Calculated properties

Calculations on the hexagonal strontium gold indium germanide Sr₃AuIn₃Ge₂(10-10) surface (P-62m, no. 189) (6.5 Å film) with BLYP (remark: doubtful: it includes the strain energy of another functional's geometry) yield a specific surface energy of 0.53 J m⁻². With GGA-PBEsol, we obtain for the MgAgAs-type ErAuSn(110) surface (4.7 Å film) a specific surface energy of 1.07 J m⁻². With r2SCAN meta-GGA, we obtain for the rhombohedral Ca₂AsI(11-20) surface (R-3m, no. 166) (4.3 Å film) a specific surface energy of 0.63 J m⁻². Calculations on the (010) surface of Mn2Fe3Al3 (Immm) (5.9 Å film) with MACE-MPA-0 (machine-learned potential) yield a specific surface energy of 1.99 J m⁻².